Calculations on the second intermediate in the aqueous cleavage of the Ga-P bond of Ga(OH)2(H2O)-PH2 (a cluster model of GaP) by H3PO4 (2 further explicit waters, etchant at 1 mol/L, a path on which the metal first binds the new group; at this point: with the bond whole and a new group other than water on the metal) with ωB97M-V/SMD//B3LYP-D4 yield a bond order (Wiberg) of the Ga–P linkage to the departing fragment of 0.46, an intrinsic atomic orbital partial charge on the central gallium atom of 1.22 e and an IAO partial charge of the leaving phosphorus atom of 0.23 e.